Calculated properties

According to r2SCAN ΔSCF on r2SCAN+rVV10 geometries, a C atom (in CO; bonded to O, and to O and Si of the surface) of reacted CO (inserted into a surface Si-O bond) on dehydrated amorphous SiO₂ with strained, exposed Si sites and 1.4 free OH/nm² (adsorbate coverage of 0.69 per nm²) (remark: not checked against measurements; one small patch, and a learned potential made the glass; the surface is metastable, as it has a lower form; other products may be lower; less sure, as electrons probably drifted into a level that the hole pulls down) has a C 1s binding energy shift relative to C bonded to O in gas-phase CO of -1.91 eV and a C 1s core-level shift minus its initial-state part, relative to C bonded to O in gas-phase CO of -3.16 eV.